Simulation summary

| compound | space group | case | functional | density of states within about 0.4 eV of the Fermi level [states/eV per atom] | mean in-plane stress, positive in tension [GPa] |
|---|---|---|---|---|---|
| Ag5CuSn6 | P-3m1 | -1.5% biaxial strain in the (0001) plane | LDA | 0.334 | -2.422 |